Calculated properties

r2SCAN meta-GGA gives LaNi2Al5 (Immm) a shear elastic modulus of 67 GPa and a Young's modulus of 165 GPa. r2SCAN meta-GGA gives LiScCuAl (F-43m) a volume per atom of 15 A^3/atom. the study of adsorption in BEEF-vdW (on RPBE's structures) predicts that MoSi2-type PdZr2 (103) (I4/mmm, tetragonal) (slab: large) has a BEEF-vdW ensemble uncertainty in the H adsorption energy of 0.07 eV. r2SCAN meta-GGA predicts that Mn4Sc3Ge4 (Immm, orthorhombic) has a mass density of 5.69 g/cm^3, an energy relative to the most stable decomposition products of 5 meV per atom, an E_coh of 4.27 eV per atom and an electronic DOS g(E_F) of 0.71 per eV per atom. HSE06 hybrid DFT gives ZrPrO2N (P2_1/c, monoclinic) a mass density of 6.68 g/cm^3 and an energy relative to the most stable decomposition products of 40 meV per atom. r²SCAN+rVV10 gives the (11-3) surface of Na3GdBr6 (P21/c) a surface formation energy of 0.3 J/m². r2SCAN meta-GGA predicts that the (2-10) surface of Bi17In6AlO36 (P1) has a surface formation energy of 0.4 J/m². r²SCAN+U, scaled to measurement predicts that Ca3GeSi2O9 (P-1, triclinic) has a photoluminescence (PL) emission energy of divalent manganese from r2SCAN with a Hubbard U correction of 1.98 eV. r²SCAN+rVV10 predicts that HfTaB3 (Cmcm) has a K_0 of 263 GPa. r2SCAN meta-GGA gives titanium monoselenide (P-6m2, hexagonal) a formation energy of -1.3 eV per atom. In the lab, TiSe (phase not stated) shows a formation enthalpy of -222 kJ/mol (298.15 K, provisional value, uncertainty 42 kJ/mol, phase homogeneity range uncertain, calorimetry). HSE06, as a correction to r²SCAN+rVV10 predicts that In2CuLiSe4 (101) (I-4, tetragonal) (remark: about 0.3 eV less on a face of like energy) has an E_vac − E_VBM (HSE06) of 5.96 eV and a hybrid-functional (HSE06) electron affinity at the most stable facet of 4.24 eV. r²SCAN+rVV10 gives manganese(II) iodide (P-3m1, trigonal) a mass density of 5.09 g/cm^3, an energy relative to the most stable decomposition products of -313 meV per atom and an E_coh of 2.91 eV per atom. Experimentally, it has a density of 5 g/cm³ and a cohesive energy of 2.64 eV per atom (heats of formation). r2SCAN meta-GGA predicts that Ba4Cr2WMoO12 (R-3m) has a volume per atom of 13 A^3/atom. r2SCAN meta-GGA predicts that B16As8P7N (001) (I-4, tetragonal) has a surface formation energy of 1.7 J/m². r2SCAN meta-GGA gives CdCu2GeSeS3 (Cm, monoclinic) a volume per atom of 21 A^3/atom. r²SCAN+U gives CoCu7Lu24O48 (P-1, triclinic) a shear elastic modulus of 76 GPa and a Young's modulus of 197 GPa.